According to MACE-MPA-0 (machine-learned potential), CaMgLa2 [Fm-3m] has a VRH shear modulus G of 13.42 GPa, a Young's modulus E in the Hill approximation of 35.22 GPa, an elastic stiffness coefficient c11 of 37.57 GPa, an elastic stiffness coefficient c12 of 28.19 GPa, an elastic stiffness coefficient c44 of 26.20 GPa and a Poisson's ratio νH in the Hill approximation of 0.313.
At the PET-OMat-S (machine-learned potential) level, ordered Ti2.5Hf0.5Sb [P-4m2] shows a VRH shear modulus G of 26.51 GPa, a Young's modulus E in the Hill approximation of 73.43 GPa, an elastic stiffness coefficient c11 of 185.8 GPa, an elastic stiffness coefficient c12 of 69.00 GPa, an elastic stiffness coefficient c13 of 68.36 GPa and an elastic stiffness coefficient c33 of 173.3 GPa.
At the PBEsol level, ordered Cs0.5Rb0.5H2N [Pm] shows a VRH shear modulus G of 7.34 GPa, a Young's modulus E in the Hill approximation of 18.73 GPa, a Poisson's ratio νH in the Hill approximation of 0.276, a polycrystalline P-wave velocity of 2.704 km s⁻¹ and a polycrystalline shear wave velocity of 1.505 km s⁻¹.
According to PET-OMAD-S (machine-learned potential), BaMg2SbBi [P3m1] has a VRH shear modulus G of 21.89 GPa, a Young's modulus E in the Hill approximation of 54.52 GPa, an elastic stiffness coefficient c11 of 66.48 GPa, an elastic stiffness coefficient c12 of 22.00 GPa, an elastic stiffness coefficient c13 of 21.71 GPa and an elastic stiffness coefficient c33 of 58.05 GPa.
At the MACE-MPA-0 (machine-learned potential) level, Ta2RuAl [Immm] shows a VRH shear modulus G of 81.57 GPa, a Young's modulus E in the Hill approximation of 216.9 GPa, a Poisson's ratio νH in the Hill approximation of 0.330, a polycrystalline P-wave velocity of 5.053 km s⁻¹, a polycrystalline shear wave velocity of 2.546 km s⁻¹ and a Debye temperature ΘD from the average sound velocity of 336.2 K.
At the EAM (force field) level, Mg2ZrCu [I4/mmm] shows a VRH shear modulus G of 29.58 GPa, a Young's modulus E in the Hill approximation of 79.24 GPa, an elastic stiffness coefficient c11 of 121.0 GPa, an elastic stiffness coefficient c12 of 56.70 GPa, an elastic stiffness coefficient c13 of 75.33 GPa and an elastic stiffness coefficient c33 of 88.16 GPa.
At the PET-OMat-S (machine-learned potential) level, Al5PAs2Sb2 [Imm2] shows a VRH shear modulus G of 35.71 GPa, a Young's modulus E in the Hill approximation of 89.69 GPa, a Poisson's ratio νH in the Hill approximation of 0.256, a calculated Vickers hardness (empirical relation) of 5.392 GPa, a polycrystalline P-wave velocity of 5.456 km s⁻¹ and a polycrystalline shear wave velocity of 3.125 km s⁻¹.
According to PBEsol, InGa3Sb4 [R3m] has a VRH shear modulus G of 26.29 GPa, a Young's modulus E in the Hill approximation of 66.80 GPa, an elastic stiffness coefficient c11 of 86.06 GPa, an elastic stiffness coefficient c12 of 30.98 GPa, an elastic stiffness coefficient c13 of 26.81 GPa and an elastic stiffness coefficient c33 of 95.24 GPa.
According to SevenNet-0 (machine-learned potential), BaSc2HfO6 [R3] has a VRH shear modulus G of 58.22 GPa, a Young's modulus E in the Hill approximation of 151.6 GPa, an elastic stiffness coefficient c11 of 238.9 GPa, an elastic stiffness coefficient c12 of 101.5 GPa, an elastic stiffness coefficient c13 of 73.20 GPa and an elastic stiffness coefficient c33 of 187.6 GPa.
At the r2SCAN level, CuAu-ordered CuAlSe2 shows a VRH shear modulus G of 31.85 GPa, a Young's modulus E in the Hill approximation of 83.37 GPa, an elastic stiffness coefficient c11 of 129.2 GPa, an elastic stiffness coefficient c12 of 33.00 GPa and an elastic stiffness coefficient c13 of 57.88 GPa.
At the PET-OMAD-S (machine-learned potential) level, ordered Mo0.75W0.25Se3 [R-3] shows a VRH shear modulus G of 47.79 GPa, a Young's modulus E in the Hill approximation of 118.2 GPa, an ω_max(Γ) of the simulation cell of 262.2 cm⁻¹, an energy of mixing ΔE_mix (reference states: WSe3 and MoSe3, both in space group Im-3) of 0.403 meV atom⁻¹, a Poisson's ratio νH in the Hill approximation of 0.237 and a polycrystalline P-wave velocity of 4.487 km s⁻¹.
According to PET-MAD-S 1.6 (machine-learned potential), AgIn3P2Te2 [P-4m2] has a VRH shear modulus G of 19.39 GPa, a Young's modulus E in the Hill approximation of 51.71 GPa, an elastic stiffness coefficient c11 of 83.60 GPa, an elastic stiffness coefficient c12 of 26.69 GPa, an elastic stiffness coefficient c13 of 42.96 GPa and an elastic stiffness coefficient c33 of 72.84 GPa.
According to PET-OMAD-S (machine-learned potential), SbInSe2 [Cm] has a VRH shear modulus G of 13.53 GPa, a Young's modulus E in the Hill approximation of 36.29 GPa, a Poisson's ratio νH in the Hill approximation of 0.341, a polycrystalline P-wave velocity of 3.016 km s⁻¹, a polycrystalline shear wave velocity of 1.482 km s⁻¹ and a Debye temperature ΘD from the average sound velocity of 166.0 K.
According to PET-MAD-S 1.6 (machine-learned potential), RbLi2Bi [R-3m] has a VRH shear modulus G of 11.06 GPa, a Young's modulus E in the Hill approximation of 26.60 GPa, an elastic stiffness coefficient c11 of 53.99 GPa, an elastic stiffness coefficient c12 of 7.03 GPa, an elastic stiffness coefficient c13 of 1.12 GPa and an elastic stiffness coefficient c33 of 21.88 GPa.
At the PET-MAD-S 1.6+D3(BJ) (machine-learned potential) level, GaBr2I [P-1] shows a VRH shear modulus G of 5.15 GPa, a Young's modulus E in the Hill approximation of 13.00 GPa and a Poisson's ratio νH in the Hill approximation of 0.262.
At the MACE-MPA-0 (machine-learned potential) level, Sc3ZnO [P63/m] shows a VRH shear modulus G of 36.11 GPa, a Young's modulus E in the Hill approximation of 95.67 GPa, an elastic stiffness coefficient c11 of 181.2 GPa, an elastic stiffness coefficient c12 of 68.37 GPa, an elastic stiffness coefficient c13 of 37.90 GPa and an elastic stiffness coefficient c33 of 171.6 GPa.
At the PET-OMat-S (machine-learned potential) level, MnRh4 [I4/m] (remark: not the ground state) shows a VRH shear modulus G of 111.2 GPa, a Young's modulus E in the Hill approximation of 269.5 GPa, an elastic stiffness coefficient c11 of 278.4 GPa, an elastic stiffness coefficient c12 of 81.95 GPa, an elastic stiffness coefficient c13 of 107.5 GPa and an elastic stiffness coefficient c33 of 254.1 GPa.
At the SevenNet-l3i5 (machine-learned potential) level, Rb2PdF6 [P-3m1] shows a VRH shear modulus G of 7.79 GPa, a Young's modulus E in the Hill approximation of 20.70 GPa, an elastic stiffness coefficient c11 of 42.23 GPa, an elastic stiffness coefficient c12 of 16.68 GPa, an elastic stiffness coefficient c13 of 12.27 GPa and an elastic stiffness coefficient c33 of 23.70 GPa.
According to PBEsol, BaAg2Te2 [I4/mmm] has a VRH shear modulus G of 16.56 GPa, a Young's modulus E in the Hill approximation of 44.48 GPa, an elastic stiffness coefficient c11 of 80.42 GPa, an elastic stiffness coefficient c12 of 24.31 GPa and an elastic stiffness coefficient c13 of 34.36 GPa.
At the SevenNet-0 (machine-learned potential) level, V2NiSi2 [Immm] shows a VRH shear modulus G of 71.76 GPa, a Young's modulus E in the Hill approximation of 190.8 GPa, a Poisson's ratio νH in the Hill approximation of 0.330, a polycrystalline P-wave velocity of 7.060 km s⁻¹, a polycrystalline shear wave velocity of 3.558 km s⁻¹ and a Debye temperature ΘD from the average sound velocity of 509.1 K.
According to PBEsol, Rb2KTlCl4 [P2/m] has a VRH shear modulus G of 8.64 GPa, a Young's modulus E in the Hill approximation of 22.46 GPa, a Poisson's ratio νH in the Hill approximation of 0.301, a polycrystalline P-wave velocity of 2.943 km s⁻¹ and a polycrystalline shear wave velocity of 1.571 km s⁻¹.
According to PET-MAD-S 1.6 (machine-learned potential), Rh2PdSn [I4/mmm] has a VRH shear modulus G of 56.54 GPa, a Young's modulus E in the Hill approximation of 153.0 GPa, an elastic stiffness coefficient c11 of 230.8 GPa, an elastic stiffness coefficient c12 of 122.3 GPa, an elastic stiffness coefficient c13 of 163.6 GPa and an elastic stiffness coefficient c33 of 208.1 GPa.
At the PET-OMat-S (machine-learned potential) level, W3Cu2Al3 [P3m1] shows a VRH shear modulus G of 45.30 GPa, a Young's modulus E in the Hill approximation of 123.2 GPa, an elastic stiffness coefficient c11 of 223.8 GPa, an elastic stiffness coefficient c12 of 164.4 GPa, an elastic stiffness coefficient c13 of 61.60 GPa and an elastic stiffness coefficient c33 of 290.3 GPa.
According to PBEsol, K4InIBr4 [I4/m] has a VRH shear modulus G of 7.32 GPa, a Young's modulus E in the Hill approximation of 19.00 GPa, an elastic stiffness coefficient c11 of 32.40 GPa, an elastic stiffness coefficient c12 of 9.35 GPa, an elastic stiffness coefficient c13 of 4.93 GPa and an elastic stiffness coefficient c33 of 38.01 GPa.
At the MACE-MPA-0+D3(BJ) (machine-learned potential) level, ZnAl2SnO6 [P-3m1] shows a VRH shear modulus G of 62.41 GPa, a Young's modulus E in the Hill approximation of 161.3 GPa, an elastic stiffness coefficient c11 of 282.9 GPa, an elastic stiffness coefficient c12 of 125.7 GPa, an elastic stiffness coefficient c13 of 77.21 GPa and an elastic stiffness coefficient c33 of 137.7 GPa.
According to PET-OMat-S (machine-learned potential), Ca2Au3Ga [Pmm2] has a VRH shear modulus G of 19.38 GPa, a Young's modulus E in the Hill approximation of 52.06 GPa, a Poisson's ratio νH in the Hill approximation of 0.343, a polycrystalline P-wave velocity of 3.010 km s⁻¹, a polycrystalline shear wave velocity of 1.472 km s⁻¹ and a Debye temperature ΘD from the average sound velocity of 173.3 K.
At the PET-OMat-S+D3(BJ) (machine-learned potential) level, Cu2ZnSiSSe3 [Cm] shows a VRH shear modulus G of 30.62 GPa, a Young's modulus E in the Hill approximation of 80.98 GPa, a Poisson's ratio νH in the Hill approximation of 0.323, a polycrystalline P-wave velocity of 4.798 km s⁻¹, a polycrystalline shear wave velocity of 2.455 km s⁻¹ and a Debye temperature ΘD from the average sound velocity of 301.6 K.
At the MACE-MPA-0 (machine-learned potential) level, TaW4N5 [Amm2] shows a VRH shear modulus G of 187.4 GPa, a Young's modulus E in the Hill approximation of 497.3 GPa, a Poisson's ratio νH in the Hill approximation of 0.327, a polycrystalline P-wave velocity of 6.674 km s⁻¹, a polycrystalline shear wave velocity of 3.385 km s⁻¹ and a Debye temperature ΘD from the average sound velocity of 524.1 K.
According to HSE06+D3(BJ), Cd4BrCl7 [Pm] has a VRH shear modulus G of 11.31 GPa, a Young's modulus E in the Hill approximation of 29.31 GPa, an ω_max(Γ) of the simulation cell of 242.2 cm⁻¹, an energy of mixing ΔE_mix (reference states: CdBr2 and CdCl2, both in space group R-3m) of 1.996 meV atom⁻¹ and a Poisson's ratio νH in the Hill approximation of 0.296.
According to PET-MAD-S 1.6+D3(BJ) (machine-learned potential), ordered Sc0.2Al0.8N [I-4m2] has a VRH shear modulus G of 92.87 GPa, a Young's modulus E in the Hill approximation of 239.2 GPa, an elastic stiffness coefficient c11 of 375.5 GPa, an elastic stiffness coefficient c12 of 41.05 GPa, an elastic stiffness coefficient c13 of 145.9 GPa and an elastic stiffness coefficient c33 of 271.6 GPa.
At the PBEsol level, GaNbO4 [F-43m] shows a VRH shear modulus G of 17.14 GPa, a Young's modulus E in the Hill approximation of 48.39 GPa, an elastic stiffness coefficient c11 of 105.4 GPa, an elastic stiffness coefficient c12 of 84.11 GPa and an elastic stiffness coefficient c44 of 23.59 GPa.
At the PET-OMat-S (machine-learned potential) level, ordered BaS0.2Se0.8 [Immm] shows a VRH shear modulus G of 21.34 GPa, a Young's modulus E in the Hill approximation of 53.53 GPa, a Poisson's ratio νH in the Hill approximation of 0.254, a polycrystalline P-wave velocity of 3.715 km s⁻¹, a polycrystalline shear wave velocity of 2.133 km s⁻¹ and a Debye temperature ΘD from the average sound velocity of 212.4 K.